Calculated properties

Crystal & Symmetry & Method & Remark & Energy of formation [eV/atom] & measured \\
\hline
Ca2CdPt4Ge3 & P-4m2 & revTPSS & - & -0.69 & - \\
tetragonal BaAgCuPb$_{2}$ & #129 & r²SCAN & - & -0.30 & - \\
orthorhombic Cr$_{3}$Cu & #65 & RPA@r²SCAN & - & 0.14 & - \\
triclinic TeSe$_{3}$O & #1 & LDA & doubtful: it includes the strain energy of another functional's geometry & -0.29 & - \\
Ti3MoAl8 & Cm & rMS-RPBEl & doubtful: it includes the strain energy of another functional's geometry & -0.36 & - \\
orthorhombic zinc metasilicate & #38 & r²SCAN & - & -2.33 & ZnSiO3 (phase not stated): formation enthalpy -1260 kJ/mol (298 K) \\
tetragonal Ta$_{4}$AlGe & #97 & r²SCAN & - & -0.31 & - \\
rhombohedral Pb$_{2}$Mg$_{3}$S$_{4}$Se & #160 & PBEsol & - & -0.92 & - \\
orthorhombic Na$_{3}$Ba$_{2}$SrAsSb$_{2}$ & #38 & r²SCAN & - & -1.05 & - \\
Ge6Si3C & R3m & PET-MAD-S 1.6 (machine-learned potential) & - & 0.26 & - \\
Ba3SSe2 & P-3m1 & HSE06 & - & -2.30 & - \\
trigonal WSnS$_{2}$Se$_{2}$ & #164 & optB86b-vdW & doubtful: it includes the strain energy of another functional's geometry & -0.36 & - \\